DFT results

HSE run on ZnAgCr4S8 (space group I-4m2, tetragonal), Cr_S^0 (next to 3 Cr and 1 Zn), 28-atom cell, chemical potentials of the pure elements (remark: doubtful: it includes the strain energy of another functional's geometry) finished: defect formation energy = 1.94 eV
r²SCAN+SOC run on Cu6AgPt (space group P4/mmm, tetragonal), Au_Ag, on 1 of 4 sublattice sites finished: density of states within about 0.4 eV of the Fermi level = 0.277 states/eV per atom
MACE-MPA-0 (machine-learned potential) run on ScGdSb (001) (space group P4/nmm, tetragonal), thickness t = 8.2 Å finished: surface energy = 0.54 J/m2
PBE0 run on YbCsS2 (space group R-3m, rhombohedral), As_S, on 1 of 14 sublattice sites (remark: doubtful; 4f levels left out) finished: computed widest gap near the Fermi level = 1.603 eV
HSE run on Ba3Ta2CrO9 (space group P-3m1) (remark: doubtful: it includes the strain energy of another functional's geometry) finished: energy of formation = -2.94 eV/atom
LDA run on InPt3 (space group P63/mmc, hexagonal) finished: density of states within about 0.2 eV of the Fermi level = 0.852 states/eV per atom
LAK run on PdPtBa2 (010) (space group P21/m, monoclinic), thickness t = 6.9 Å finished: computed band gap = 0.17 eV
r²SCAN run on MoCr7 (space group R-3m), V substituting for Cr (site 3 of 3), 1 in 28 (remark: doubtful: the reference from which the result counts may be unsound) finished: substitution energy = -0.70 eV
r²SCAN run on Cr4SbSe8 (space group R-3m, rhombohedral), Te_Se (3-fold site), on 1 of 16 sublattice sites finished: density of states within about 0.4 eV of the Fermi level = 0.331 states/eV per atom, spin polarisation near the Fermi level = 73.94 %, net spin moment of the cell = 22.21 μB, largest spin moment on one atom = 3.296 μB
r²SCAN run on ZnMg5Ni4Sr2 (space group Cmmm, orthorhombic) finished: energy of formation = -0.03 eV/atom
GGA-PBEsol run on CuRuYLa (space group F-43m, cubic) finished: bulk modulus = 91 GPa
r²SCAN run on Cd3S2Se (space group R3, rhombohedral), As_Se (site 2 of 2), on 1 of 4 sublattice sites finished: lattice constant a = 7.278 Å, lattice constant c = 20.82 Å, mean distance from the doped site to its 4 nearest neighbours = 2.595 Å, change in volume per atom = -0.153 %
rev-vdW-DF2 run on Sr8AsP5 (space group I-4) (remark: doubtful: it includes the strain energy of another functional's geometry) finished: energy of formation = -1.11 eV/atom
GGA-PBEsol run on AgCu2SbSe4 (space group I-42m), Si substituting for Sb, 1 in 4 finished: density of states within about 0.4 eV of the Fermi level = 0.357 states/eV per atom
GGA-PBEsol run on Ba4Se3Te (space group I4/mmm, tetragonal) finished: computed band gap = 1.63 eV
HSE run on Ga3AlIn2P6 (space group Cm, monoclinic) (remark: doubtful: it includes the strain energy of another functional's geometry) finished: energy of mixing from InGa2P3 and InAl2P3 in the C2/m structure = -1.382 meV/atom
GGA-PBEsol run on 2H-barium nickelate (space group P63/mmc, hexagonal), Mg_Ni, on 1 of 6 sublattice sites finished: computed widest gap near the Fermi level = 1.131 eV, computed gap between filled and empty levels = 0.000 eV
GGA-PBEsol run on AlW (110) (space group P4/nmm, tetragonal), thickness t = 11.5 Å finished: work function = 4.72 eV
r²SCAN run on UCs2I4Br2 (space group I4/mmm, tetragonal) finished: energy of formation = -1.77 eV/atom
GGA-PBEsol run on RhBiO3 (001) (space group Pnma, orthorhombic), thickness t = 10.6 Å (remark: doubtful: the cells may differ in a second way, such as a distortion that only some of them made, so their differences needn't come from the stated change) finished: ionization energy = 4.66 eV
r²SCAN+SOC run on Y2MgCa (space group P4mm, tetragonal), Cd_Ca, on 1 of 8 sublattice sites (remark: doubtful: it includes the strain energy of another functional's geometry) finished: substitution energy = -0.37 eV
WC run on Ta4In (space group I4/m), (001) surface, 6.9 Å film (remark: doubtful: it includes the strain energy of another functional's geometry) finished: surface energy = 2.49 J/m2
HSE run on Nb8Pt (space group Fmmm) finished: computed band gap = 0.00 eV
r²SCAN run on ReW2S4Se2 (space group Cm, monoclinic), two-dimensional crystal, 1L (remark: doubtful: it includes the strain energy of another functional's geometry) finished: energy of formation = -0.61 eV/atom
HSE run on GaAlBAs3 (space group Cm) (remark: doubtful) finished: mean electron mass = 0.33 m_e
HSE run on cobalt digermanide (100) (space group C2/m, monoclinic), thickness t = 14.4 Å finished: computed band gap = 0.00 eV; vs measured: bulk CoGe2 (phase not stated): band gap 0 eV (metallic, no gap)
HSE run on SnAlBaH (space group P3m1, trigonal), V_H^0, 36-atom cell, chemical potentials of the pure elements (remark: doubtful: it includes the strain energy of another functional's geometry) finished: defect formation energy = 0.93 eV
HISS run on Rh4Sc4Y5 (101) (space group I4/m, tetragonal), thickness t = 11.8 Å finished: work function = 3.07 eV
GGA-PBEsol run on Mo2Ta (110) (space group P4/mmm, tetragonal), thickness t = 4.5 Å finished: density of states within about 0.2 eV of the Fermi level = 1.196 states/eV per atom
r²SCAN run on LiVPO5 (space group Pnma), Mg substituting for Li, 1 in 4 finished: lattice constant a = 7.170 Å, lattice constant b = 6.406 Å, lattice constant c = 7.275 Å, mean distance from the doped site to its 6 nearest neighbours = 2.073 Å, change in volume per atom = 0.410 %
r²SCAN+SOC run on rocksalt scandium monoselenide (space group Fm-3m, cubic), Lu_Sc, on 1 of 16 sublattice sites finished: density of states within about 0.4 eV of the Fermi level = 0.623 states/eV per atom
HSE run on WSi (101) (space group P4/nmm, tetragonal), thickness t = 11.0 Å finished: density of states within about 0.2 eV of the Fermi level = 0.214 states/eV per atom